Cr3Te2Se2 in C2/m, spins alternating (010) planes; OFR2; calculated band gap 0.00 eV